When the reaction HfCpCl3 → Hf(C5H5)Cl2* + Cl* (HfCpCl3 = trichloro(cyclopentadienyl)hafnium) on bare Mo(110) (1.12 nm² cell) is calculated with optB88-vdW//r²SCAN+rVV10 (remark: not checked against measurements), the ΔE, separated reactants → adsorbed products is -3.06 eV.
We ran ωB97M-V//r²SCAN+rVV10 on the reaction [C6H5N]H* + HfCl4 → [C6H5N]HfCl3* + HCl at a full inhibitor layer of aniline (bound by aniline → C6H6N* + H*; 1.4 per nm²), less one molecule per cell, on dried non-crystalline SiO$_2$ featuring exposed, strained Si sites and free OH groups at an areal density of 1.4 nm⁻² (A = 1.45 nm² per cell) (remark: not checked against measurements; one patch of a glass that a learned potential made; the slab has a lower form) and found that its ΔE, separated reactants → adsorbed products is -0.13 eV and its E(separated products) − E(separated reactants) is 0.27 eV.